r²SCAN run on Pt4Zn11Al (P4/mmm, No. 123) finished: shear modulus = 64 GPa, elastic modulus = 168 GPa
r²SCAN run on UNTe (P4/nmm, No. 129) finished: shear modulus = 28 GPa, elastic modulus = 68 GPa
r2SCAN+U run on Mo3O8 (P2_1/m, No. 11) finished: shear modulus = 46 GPa, elastic modulus = 120 GPa
r2SCAN+rVV10 run on RbBiS2 (R-3m, No. 166) finished: shear modulus = 25 GPa, elastic modulus = 63 GPa
r²SCAN run on Cu7Si2 (C2/c, No. 15) finished: shear modulus = 55 GPa, elastic modulus = 148 GPa
r²SCAN run on Na7EuBe8GeO4(AsO4)7 (C2, No. 5) finished: shear modulus = 40 GPa, elastic modulus = 99 GPa
GGA-PBEsol run on CsSr5N10 (P4/mmm) finished: shear modulus = 21 GPa, elastic modulus = 55 GPa
r²SCAN run on Ir2Cu3 (R-3m) finished: shear modulus = 107 GPa, elastic modulus = 278 GPa
r²SCAN run on TiPt6Sn (P4/mmm, No. 123) finished: shear modulus = 81 GPa, elastic modulus = 218 GPa
r2SCAN+U run on Mg7NiMo16O32 (Cmm2, No. 35) finished: shear modulus = 36 GPa, elastic modulus = 99 GPa
r²SCAN run on Sr9Y2Bi2Se9 (C2/m) finished: shear modulus = 31 GPa, elastic modulus = 75 GPa
r2SCAN+rVV10 run on Cd27Te19Se8 (F-43m, No. 216) finished: shear modulus = 13 GPa, elastic modulus = 34 GPa
r²SCAN run on ZrMo2N4 (Pbcn, No. 60) finished: shear modulus = 131 GPa, elastic modulus = 337 GPa
r²SCAN run on NbCu3Pb10 (I4/m, No. 87) finished: shear modulus = 16 GPa, elastic modulus = 43 GPa
r2SCAN+U run on Tl2Cr3O12 (C2/c) finished: shear modulus = 24 GPa, elastic modulus = 64 GPa
r2SCAN+U run on Al3VO6 (R3) finished: shear modulus = 124 GPa, elastic modulus = 320 GPa
r²SCAN run on ErCoSi (Pnma) finished: shear modulus = 68 GPa, elastic modulus = 168 GPa
r²SCAN run on Cs2ZrTe3O12 (P4_332, No. 212) finished: shear modulus = 84 GPa, elastic modulus = 204 GPa
r²SCAN run on Nb2FeB2 (P4/mbm, No. 127) finished: shear modulus = 169 GPa, elastic modulus = 414 GPa
r2SCAN+rVV10 run on WB2S4 (P3m1, No. 156) finished: shear modulus = 45 GPa, elastic modulus = 107 GPa
r²SCAN run on Ba2GeS4 (Pnma) finished: shear modulus = 12 GPa, elastic modulus = 31 GPa
GGA-PBEsol run on KS9 (C2) finished: shear modulus = 2 GPa, elastic modulus = 5 GPa
r2SCAN+rVV10 run on LiCa3AlAs2S2 (R3m) finished: shear modulus = 43 GPa, elastic modulus = 104 GPa
r²SCAN run on Sc2Hf10Ga4C7Br (R-3m, No. 166) finished: shear modulus = 107 GPa, elastic modulus = 259 GPa